Within AM05, Ni6SnPb (Cmmm) is found to have a calculated band gap of 0.0 eV.

Experiment gives SnO2 (phase not stated) a band gap of 3.5 eV (before swift heavy ion irradiation). SnO2 (C2/m) was studied in PBEsol, where its calculated band gap equals 1.7 eV.

Within HSE12s, Hf2CSn MAX phase is found to have a calculated band gap of 0.0 eV.

Experimentally, In0.5Al0.5N (alloy, wurtzite, P63mc) has an optical gap of 2.56 eV (film, sputtered on sapphire, degenerate n-type 10^20-10^21 cm-3, Burstein-Moss shifted). ordered In0.5Al0.5N (P3m1) (uniaxial strain ∥ [0001]: +1.5%, transverse dimensions constant) was studied in HSE06@PBE, where its calculated band gap equals 1.9 eV.